DFT results

Formula; Space group; Case; Method; Result; experimental value
w-aluminum nitride; -; temperature: 300; Boltzmann equation in the hybrid HSE06; "average κ_L at 300 K (HSE06, BTE) 333.16 W/m·K; smallest principal value of the HSE06 BTE lattice thermal conductivity tensor at 300 K 312.13 W/m·K; lattice thermal conductivity anisotropy ratio κ_max/κ_min at 300 K (BTE, HSE06) 1.10; mean ratio of phonon linewidth to phonon frequency at 300 K from the Boltzmann equation with HSE06 force constants 0.20 %; off-diagonal fraction κ_OD/κ_L at 300 K from phonon Boltzmann transport at the HSE06 level 0.00 %"; thermal conductivity 2.5 W/(cm K) (single crystal, 300 K, grown by sublimation)
SnMoO4; I4_1/a; -; DFT-r2SCAN; calculated Kane energy at the minimum direct band gap 2.18 eV; -
In2HfO5; Pnma; -; DFT-HSE06; E_form -2.3 eV atom⁻¹; -
GeB4Se4(101); I-4; -; r2SCAN+rVV10; surface energy per unit area 0.9 J m⁻²; -
Li2CuVO4; Pmn21; -; DFT-HSE06; magnetic moment per atom 0.0 Bohr magnetons per atom; -
Ca4LaBiTe4; I4/m; gap: G0W0, wavelength: 248, period: 100, width: 30, height: 150; r2SCAN with the gap of G0W0 from r2SCAN, with independent particles; "n (film, λ = 248 nm) 2.64; imaginary refractive index k of the film at 248 nm 1.43"; -
Hf2B2N; P-6m2; -; DFT-r2SCAN; volume 11 Å³ per atom; -
LaCu3FeHfTi2O12; P-1; -; r2SCAN+U; E_form -2.5 eV atom⁻¹; -
B4 magnesium selenide; -; -; DFT-r2SCAN; "density ρ 3.27 g/cc; energy relative to competing phases -730 meV/atom; cohesive energy of the solid 3.60 eV atom⁻¹"; "MgSe (cubic): density 4.2 g/cm³; MgSe (phase not stated): cohesive energy 662 kJ/mol (heats of formation)"
Cu4In2Sn(010); Cmcm; -; DFT-r2SCAN; surface energy per unit area 0.9 J m⁻²; -
PdPt4S5; Cccm; temperature: 300; DFT-r2SCAN; "highest principal lattice thermal conductivity (LTC) at 300 K from an r2SCAN phonon BTE calculation 45.18 W/m·K; lattice contribution to the thermal conductivity at 300 K (directional average, single isotope per element, r2SCAN + BTE) 42.47 W/m·K; 4-phonon to total scattering rate ratio for heat-carrying modes (phonon BTE, r2SCAN, 300 K) 10.0 %; mean free path above which phonons carry half of the heat at 300 K (Boltzmann transport, r²SCAN) 176.8 nm; aa component of the lattice thermal conductivity tensor at 300 K (BTE with r2SCAN force constants) 45.18 W/m·K; κ_L along b at 300 K (r2SCAN, phonon BTE) 32.07 W/m·K"; -
pyrochlore lutetium titanate; Fd-3m; -; DFT-HSE06; "high-frequency dielectric constant 4.90; lowest optical phonon frequency at Γ -21 cm^-1; maximum zone-center phonon frequency with LO-TO splitting 815 cm^-1"; -